First-principles data

MACE-MPA-0 (machine-learned potential) gives CoNi2Ga6 (#164) (remark: without LO-TO splitting) a highest optical phonon frequency at Γ of 209 1/cm. DFT-PBEsol predicts that Sc2TiRu3Si3 (Amm2) (remark: without LO-TO splitting) has a highest optical phonon frequency at Γ of 432 1/cm. DFT-PBEsol gives Au5Cu3 (#123) (remark: without LO-TO splitting) a highest optical phonon frequency at Γ of 202 1/cm. DFT-PBEsol predicts that BaGaTaO5 (#15) (remark: without LO-TO splitting) has a highest optical phonon frequency at Γ of 887 1/cm. MACE-MPA-0 (machine-learned potential) gives RuCoCuAl (#216) (remark: without LO-TO splitting) a highest optical phonon frequency at Γ of 296 1/cm. DFT-PBEsol gives GaAlBAs3 (Imm2) (remark: without LO-TO splitting) a highest optical phonon frequency at Γ of 581 1/cm. DFT-PBEsol predicts that LaFe2Si (R3m) (remark: without LO-TO splitting) has a highest optical phonon frequency at Γ of 373 1/cm. PET-OMat-S (machine-learned potential) predicts that Sr2Cu2Zn (#71) (remark: without LO-TO splitting) has a highest optical phonon frequency at Γ of 211 1/cm. MACE-MPA-0 (machine-learned potential) gives WMo2Ge4Si2 (#42) (remark: without LO-TO splitting) a highest optical phonon frequency at Γ of 359 1/cm. DFT-PBEsol predicts that WRhNi6 (I4/mmm) (remark: without LO-TO splitting) has a highest optical phonon frequency at Γ of 278 1/cm. PET-OMAD-S (machine-learned potential) predicts that Hf2TiMoN2 (#38) (remark: without LO-TO splitting) has a highest optical phonon frequency at Γ of 614 1/cm. MACE-MPA-0 (machine-learned potential) predicts that V2CoNi2Si4 (#156) (remark: without LO-TO splitting) has a highest optical phonon frequency at Γ of 338 1/cm. DFT-PBEsol predicts that Sr2Ni3 (#164) (remark: without LO-TO splitting) has a highest optical phonon frequency at Γ of 274 1/cm. DFT-PBEsol gives Ba2Pd6SiAs (R-3m) (remark: without LO-TO splitting) a highest optical phonon frequency at Γ of 426 1/cm. MACE-MPA-0 (machine-learned potential) gives Ni2GaS3 (#9) (remark: without LO-TO splitting) a highest optical phonon frequency at Γ of 325 1/cm. MACE-MPA-0 (machine-learned potential) gives PdTl2Cl6 (#225) (remark: without LO-TO splitting) a highest optical phonon frequency at Γ of 309 1/cm. PET-OMat-S (machine-learned potential) gives TiMnSb (#129) (remark: without LO-TO splitting) a highest optical phonon frequency at Γ of 291 1/cm. MACE-MPA-0 (machine-learned potential) predicts that Y4SiAs2Se (#119) (remark: without LO-TO splitting) has a highest optical phonon frequency at Γ of 257 1/cm. PET-MAD-S 1.6 (machine-learned potential) gives SrPd2Sb (Pnma) (remark: without LO-TO splitting) a highest optical phonon frequency at Γ of 196 1/cm. SevenNet-0 (machine-learned potential) predicts that Y2Cr2CSi2 (C2/m) (remark: without LO-TO splitting) has a highest optical phonon frequency at Γ of 822 1/cm. PET-OMat-S (machine-learned potential) gives Y2Ge3 (Immm) (remark: without LO-TO splitting) a highest optical phonon frequency at Γ of 232 1/cm. PET-MAD-S 1.6 (machine-learned potential) gives Cd4ZnS4Se (#160) (remark: without LO-TO splitting) a highest optical phonon frequency at Γ of 319 1/cm. DFT-PBEsol gives ScNbPt2Sn2 (Pmn21) (remark: without LO-TO splitting) a highest optical phonon frequency at Γ of 260 1/cm. DFT-PBEsol gives VMnRuZn (#216) (remark: doubtful; without LO-TO splitting) a highest optical phonon frequency at Γ of 257 1/cm. DFT-PBEsol gives Al2WO6 (#162) (remark: without LO-TO splitting) a highest optical phonon frequency at Γ of 862 1/cm. DFT-PBEsol gives Nb2CrRu (#123) (remark: without LO-TO splitting) a highest optical phonon frequency at Γ of 280 1/cm. PET-OMat-S (machine-learned potential) predicts that MgPt2Al (I4/mmm) (remark: without LO-TO splitting) has a highest optical phonon frequency at Γ of 333 1/cm. MACE-MPA-0 (machine-learned potential) predicts that InGa3N2Sb2 (Cm) (remark: without LO-TO splitting) has a highest optical phonon frequency at Γ of 408 1/cm. PET-OMat-S (machine-learned potential) gives Ti5S4 (#87) (remark: without LO-TO splitting) a highest optical phonon frequency at Γ of 365 1/cm. PET-OMat-S (machine-learned potential) predicts that SnZrBr6 (#148) (remark: without LO-TO splitting) has a highest optical phonon frequency at Γ of 191 1/cm. DFT-PBEsol predicts that Ga2Al3P3Sb2 (#44) (remark: without LO-TO splitting) has a highest optical phonon frequency at Γ of 422 1/cm. PET-OMAD-S+D3(BJ) (machine-learned potential) gives ZrS2IBr (#2) (remark: without LO-TO splitting) a highest optical phonon frequency at Γ of 534 1/cm.